Computed values

Within DFT (PBE), HfZr$_2$O$_6$ (I4/mmm) is found to have an atomic volume of 11.1 A^3/atom.